We ran rev-vdW-DF2 on cyclo[C(CHCH3)CHCHCHCHCH] adsorbed on Ru(0001) precovered with 2.0 CN per nm² (1.02 nm² cell) (remark: this method missed its lab check on clean surfaces) and found that its E_form using CH4 gas and H2 gas as references is 4.70 eV and its adsorption energy penalty vs. the clean surface (positive = weaker binding) is -0.19 eV. We ran r2SCAN-D4//ωB97X-D3(BJ) on dissociative electron ionisation of an isolated P(NCO)3 molecule into P(NCO)2⁺, neutral NCO and 2 outgoing electrons (remark: not checked against measurements) and found that its 0 K thermochemical threshold energy is 11.35 eV. When a Si atom (bonded to 4 O at 1.60 to 1.62 Å; 6.0 Å into the amorphous SiO2 from the interface) in a stack of SiO2/Si0.5Ge0.5(001) with the substrate at its relaxed lattice constant is calculated with r2SCAN ΔSCF on HSE06 geometries (remark: atoms' shifts narrowly missed their lab check; one small model of the interface; the alloy is an ordered stand-in; the frozen core made Si's shifts 12% too large in test molecules; includes this model's interface dipole), the Si 2p CLS vs. mean BE inside Si0.5Ge0.5 is 4.22 eV. We ran PW6B95-D3(BJ)//ωB97X-D3(BJ) on gaseous ReCl4 (remark: strong spin-orbit coupling is left out) and found that its energy of the doublet relative to the quartet is 12.8 kJ/mol. When a C dangling bond (backed by three Si, a C adatom on the hollow site) near the interface of SiO2 on the polar faces of 4H-SiC (model 4) (0.5 Å into the amorphous SiO2 from interface 1, the Si face, (0001), of 4H-SiC against SiO2, total charge 0, reaction: C• + H2 → C-H + H) is calculated with RPBE + transition-state theory with a kT/h prefactor (remark: one path at one site in one model; the released atom ends up bonded, not free; the same calculation in HSE06 missed its lab check), the base-10 logarithm of the zero-point-corrected forward rate in s⁻¹ at 125 °C is 9.0, the base-10 logarithm of the zero-point-corrected forward rate in s⁻¹ at 400 °C is 10.8, the zero-point-corrected log10 of the reverse reaction rate in s⁻¹ at 125 °C is -14.2 and the zero-point-corrected log10 of the reverse reaction rate in s⁻¹ at 400 °C is -2.9. When LaCp3 adsorbed on α-cristobalite SiO2(101) with 4.9 single silanols per nm² (coverage 0.61 per nm², intact) is calculated with HSE06-D3//r2SCAN+rVV10 (remark: the same calculation in r2SCAN+rVV10 missed its lab check), the energy of adsorption, negative when adsorption is favorable is -1.66 eV. When an In atom (bonded to 4 O; to 5 O without the defect; 2.68 Å from the defect) at an O vacancy (charge 0; the missing O was bonded to 4 In; nearest metals In at 2.1 Å, In at 2.2 Å, In at 2.6 Å, In at 2.7 Å and Zn at 3.3 Å) in a-InZnO (In:Zn = 5:1) is calculated with LAK on r2SCAN geometries (remark: such values missed their lab check, which had only other elements; a learned potential made the glass; the structure isn't a minimum in HSE06), the ¹¹⁵In nuclear quadrupole coupling constant (C_Q) is 302 MHz. When LaRu2Ge2 (space group I4/mmm) (r2SCAN structure) is calculated with LAK, the product of bulk resistivity and electron mean free path for current along a, with constant mean free path is 25.4 ×10⁻¹⁶ Ω m², the ρ₀λ product along c (constant mean free path approximation) is 10.5 ×10⁻¹⁶ Ω m² and the product of bulk resistivity and electron mean free path ρ0λ (constant λ, conductivity averaged over directions) is 17.2 ×10⁻¹⁶ Ω m². When the aqueous cleavage of the Ge-Ge bond of Ge(GeH3)(OH)2-GeH3 (a cluster model of germanium) by HF with acetic acid (3 further explicit waters, etchant at 1 mol/L, its parts already together, associative path) is calculated with LC-ωPBE-D3(BJ)/SMD//B3LYP-D4 (remark: this method missed its lab check), the ΔG of the reactant complex vs. separated reactants (25 °C) is 11.1 kJ/mol, the relative Gibbs free energy of TS1 (Ge-F bond forming and 2 H transfers, 25 °C, separated reactants set to zero) is 51.8 kJ/mol, the Gibbs free energy of the first intermediate (adduct) relative to the separated reactants at 25 °C is 12.3 kJ/mol, the ΔG‡ measured from the separated reactants at 25 °C (TS2: Ge–Ge scission and H transfer) is 143.1 kJ/mol, the Gibbs energy of the 2nd intermediate with respect to the infinitely separated reactants at 25 °C (bond ruptured, new group attached to the centre) is 136.5 kJ/mol and the ΔG‡ of TS3 (step with 2 H transfers) with respect to the separated reactants at 25 °C is 136.2 kJ/mol. When a Ga atom (neighbours O at 1.88, 1.89 and 1.90 Å; H at 1.54 Å; nearest metal Ga at 3.01 Å; 1.54 Å from the defect) at an O vacancy holding two H (charge 0; as two H on metals; the missing O was bonded to 1 In, 1 Ga and 2 Zn; nearest metals Zn at 1.7 Å, Ga at 1.9 Å, Zn at 2.3 Å, In at 2.4 Å and Zn at 3.5 Å) in a-In–Ga–Zn–O with cation ratio In:Ga:Zn = 1:3:2 is calculated with HSE06 on r2SCAN geometries (remark: such values missed their lab check; a learned potential made the glass; the sign means little, as η is near 1), the nuclear quadrupole coupling constant C_Q of ⁷¹Ga is -28.9 MHz and the EFG tensor asymmetry is 0.97. When NMe3 adsorbed on bare monoclinic WO3(001) (coverage 0.92 per nm², intact) is calculated with RPBE-D3//r2SCAN+rVV10, the energy of adsorption, negative when adsorption is favorable is -1.02 eV. We ran B3LYP-D4/C-PCM with no outer waters on aqueous [ZrCl(OH)(H2O)6]²⁺ (dodecahedral, singlet) and found that its Zr–Cl bond length is 2.511 Å, its Zr–OH distance is 1.970 Å, its min. Zr–water bond length is 2.275 Å and its largest Zr–Ow bond distance is 2.378 Å. We ran HSE06 on r2SCAN geometries on an In atom (bonded to 5 O at 2.04 to 2.23 Å) in a-InZnO (In:Zn = 2:1) (defect-free, quenched sample 1) (remark: such values missed their lab check, which had only other elements; a learned potential made the glass; the sign means little, as η is near 1) and found that its ¹¹⁵In nuclear quadrupole coupling constant (C_Q) is -267 MHz. We ran r2SCAN+rVV10 on the reaction Si-O + H2O → Si-OH + H-O of one molecule with one Si-O bond in glassy Zn2SiO4 (at one 1.66 Å bond picked as typical, with the attacked Si bonded to 4 O, and the leaving O to 2 Si and 1 Zn at angles of 120° and 121° to the bond, in the product) (remark: a learned potential made the glass; other bonds change too) and found that its Si(attacked)–O(leaving) distance is 2.99 Å, its Si···O separation of the attacked centre and the guest molecule's O is 1.62 Å, its distance between the attacking molecule's oxygen and the transferring hydrogen is 2.35 Å and its r(leaving O···transferred H) is 1.11 Å. We ran hybrid DFT (HSE06) on a Si dangling bond with two Ge back bonds and one Si back bond near the interface between a HfO2/SiO2 stack and Si0.75Ge0.25(001) strained to the Si lattice constant (0.6 Å into the Si0.75Ge0.25 from interface 4, the lower (001) face of Si0.75Ge0.25 against SiO2, total charge +1, reaction: Si-H + H on an anion → bare Si + H2) (remark: one path at one site in one model; an end point may not be fully relaxed; this method missed its lab check) and found that its EIS relative to isolated DB⁰ + H2(g) + h⁺ at the Si0.75Ge0.25 VBM is 0.55 eV and its ETS relative to isolated DB⁰ + H2(g) + h⁺ at the Si0.75Ge0.25 VBM is 1.03 eV. When a Zn atom (neighbours O at 1.91, 1.92 and 1.95 Å; H at 1.66 Å; nearest metal Zn at 2.81 Å; 1.66 Å from the defect) at an O vacancy holding two H (charge 0; as two H on metals; the missing O was bonded to 2 Ga and 1 Zn; nearest metals Ga at 1.8 Å, Zn at 2.0 Å, Zn at 2.5 Å, Zn at 2.6 Å and Zn at 3.5 Å) in a-GaZnO (Ga:Zn = 1:2) is calculated with DFT (r2SCAN) (remark: not checked against measurements; a learned potential made the glass; includes a lasting rearrangement of the glass; with the core hole its sign may differ), the Zn 1s XPS binding energy shift (initial-state approximation) referenced to the mean of all Zn sites in the defect-free film is 0.11 eV and the Zn 1s binding energy shift without final-state effects, relative to the same atom in the absence of the defect is -0.12 eV. We ran DFT (r2SCAN) on a Zn atom (neighbours O at 1.94, 2.02, 2.03, 2.15 and 2.31 Å; nearest metal In at 2.94 Å; 2.32 Å from the defect) at interstitial H (charge +1; as a hydroxyl; nearest metals Zn at 2.3 Å, In at 2.4 Å, Ga at 2.5 Å, Zn at 2.7 Å and In at 3.0 Å) in a-In–Ga–Zn–O with cation ratio In:Ga:Zn = 4:2:3 (remark: not checked against measurements; a learned potential made the glass; includes a lasting rearrangement of the glass; without the cell's charged background, about 0.2 eV higher per unit of positive charge; with the core hole its sign may differ) and found that its Zn 1s XPS binding energy shift (initial-state approximation) referenced to the mean of all Zn sites in the defect-free film is 0.35 eV and its Zn 1s binding energy shift without final-state effects, relative to the same atom in the absence of the defect is 0.27 eV. When hydrogen interstitial (H_i) in amorphous In-Zn oxide with In:Zn = 1:1 (charge +1, as a hydroxyl whose O is bonded to In at 2.15 Å, In at 2.16 Å, In at 2.64 Å, with the next O 2.42 Å from H) is calculated with DFT (r2SCAN) (remark: a learned potential made the glass; this method's wavenumbers just missed their lab check), the harmonic ν(O-H) is 3686 cm⁻¹, the oxygen–hydrogen bond length is 0.970 Å and the Bader net charge on hydrogen is 0.58 e. When amorphous Ga2O3 containing an O_i defect (at a site where it rests at charge 0 as a peroxide ion, with O bonded to Ga at 1.88 Å, Ga at 2.15 Å, and O bonded to Ga at 1.98 Å, Ga at 2.08 Å) is calculated with hybrid DFT (HSE06) (remark: a learned potential made the glass; not checked against measurements, and a related check on crystals missed; the RPA puts such levels lower in energy; one site in one model), the charge-state transition level (0/2-) under the CBM is 1.76 eV. We ran ωB97M-V//ωB97X-D3(BJ) on gaseous PtMe3(OH) (name: hydroxotrimethylplatinum) (remark: not checked against measurements) and found that its IE_v is 8.78 eV, its IP_ad (cation rearranges during geometry optimization) is 7.73 eV, its EA_vert is 0.34 eV, its adiabatic EA with the anion optimized to a complex of weakly interacting fragments is 1.87 eV and its vertical detachment energy (VDE) of the anion as a loosely bound fragment complex is 2.69 eV. When vacancy-mediated molybdenum diffusion in tantalum nitride (TaN) (space group P-6m2) (on Ta's site, paired with a vacancy of Ta) is calculated with optB86b-vdW on r2SCAN geometries (remark: the same calculation in r2SCAN missed its lab check), the activation energy for diffusion with a frozen-in vacancy concentration is 3.43 eV. We ran r2SCAN+rVV10 on a vacancy of Mo beside O on S's site in free-standing monolayer 2H-MoS2 (remark: such values missed their lab check) and found that its charge-state transition level (-/2-) referenced to the VBM is 1.90 eV, its charge-state transition level (-/2-) under the CBM is -0.13 eV and its Fermi-level position of the -1/-2 charge-state transition, with the vacuum level as zero is -4.26 eV. We ran optB88-vdW//rev-vdW-DF2 on Co(C2H4)Cl adsorbed on Co(0001) (remark: the same calculation in rev-vdW-DF2 missed its lab check) and found that its E_f (vs. Co(s), CH4(g), HCl(g), H2(g)) is 0.58 eV. When arsenic in an interstitial position in alpha-quartz germanium dioxide is calculated with hybrid DFT (HSE06) (remark: a lower state may be missing; a charge may not be stable; the carriers may be the host's own; this method missed its lab check), the most positive stable charge state is 5 e. We ran HSE06 on r2SCAN geometries on a hydroxyl's O at an O vacancy holding two H (charge +2) in a-In–Ga–Zn–O with cation ratio In:Ga:Zn = 1:2:1 (remark: such values missed their lab check; a learned potential made the glass; some sites include a lasting rearrangement of the glass) and found that its mean absolute ¹⁷O NQCC (C_Q) of 4 oxygen sites is 6.18 MHz, its min abs(C_Q) of ¹⁷O over 4 sites is 5.43 MHz, its maximum absolute nuclear quadrupole coupling constant C_Q of oxygen-17 among 4 sites is 6.76 MHz and its standard deviation (1σ) of the magnitude of the ¹⁷O quadrupolar coupling constant C_Q over 4 sites is 0.55 MHz. When MoO2Cl2 adsorbed on a full inhibitor layer of (dimethylamino)trimethylsilane (bound by SiMe3(NMe2) → SiC3H9* + C2H6N*; 1.3 per nm²) on clean C54-TiSi2(001) (1.57 nm² cell, gas at 10 Pa) is calculated with transition-state theory on optB88-vdW//r2SCAN+rVV10 (remark: not checked against measurements; the slab has a lower form; with estimated vibrations), the lg θeq for molecular adsorption at 400 °C, with no reactions considered is 0.0. When a C atom (bonded to 3 H and C; C-C 1.51 Å) of intact adsorbed AlEt3 on clean Si(100)-p(2×2) with buckled dimers (coverage 0.85 per nm²) is calculated with PBEsol ΔSCF on r2SCAN+rVV10 geometries (remark: its lab check passed, but had no case like this; at best metastable, as a reacted form is lower), the C 1s BE (vs. E_vac of the adsorbate-free surface, one-point calibration to experiment) is 289.23 eV. We ran hybrid DFT (HSE06) on substitutional tin (Sn_Ga) with additional hydrogen near the a-HfO2/a-InGaZnO4 heterointerface (6.2 Å into the amorphous InGaZnO4 from interface 1) (remark: one site in one model; one charge is only metastable; the glass itself may hold the carrier; this method missed its lab check) and found that its E(+2/+1) − EV, with EV of amorphous InGaZnO4 is 3.53 eV and its E(+2/0) − EV, with EV of amorphous InGaZnO4 is 2.93 eV. We ran r2SCAN-D4//ωB97X-D3(BJ) on gaseous Ir(OH) (name: hydroxoiridium) (remark: the singlet is spin-contaminated, so the true gap is probably about twice this) and found that its singlet energy relative to the triplet (without ZPE) is 0.26 eV. We ran r2SCAN ΔSCF on r2SCAN+rVV10 geometries on a surface Zr atom (bonded to 7 O, and to Cl of the adsorbate; 1.1 Å below the adsorbate-free surface's top heavy atom) beside reacted Si(nPr)Cl3 (split into C3H7Cl2Si (on O and Zr) and Cl (on Zr)) on hydroxylated (-111) surface of monoclinic ZrO2 with 4.5 bridging OH groups per nm² (coverage 0.75 per nm²) (remark: its lab check passed, but had no case like this; its calibration, in a metal, may not carry over; other products may be lower; less sure for a transition metal in a compound) and found that its Zr 3d5/2 BE (vs. E_vac of the adsorbate-free surface, one-point calibration to experiment) is 186.43 eV. We ran r2SCAN+rVV10 on the ligand transfer F* + GeCl4 → Cl* + GeFCl3, which hands Cl to a top Al atom (originally bonded to 6 F) on six-coordinate site of α-AlF3(01-12) (1.92 nm² cell) (remark: the saddle may be that of another motion) and found that its chlorine-aluminum distance in the transition-state geometry, for the bond that forms is 2.89 Å, its germanium-fluorine distance in the transition-state geometry, for the bond that forms is 3.00 Å, its Ge-Cl separation at the saddle point (bond broken in the reaction) is 2.18 Å, its F-Al separation at the saddle point (bond broken in the reaction) is 2.20 Å and its ω_imag at the TS, lower bound on its absolute value is 119 cm⁻¹. When a parallel bilayer of HfSe2 on ZrSe2 with its upper layer shifted 5/12 of the cell's long diagonal from AbC CaB stacking (sites lettered from the bottom, anions in capitals, strained to a common lattice, AbC AbC is at 1/3) is calculated with r2SCAN+rVV10 (remark: not checked against measurements), the E_rel (reference: AbC AbC stacking) is 12.83 meV per unit cell, the vertical distance between the nearest atomic planes of adjacent layers is 3.176 Å and the Δφ (electrostatic potential in vacuum, above minus below) is 36.4 mV.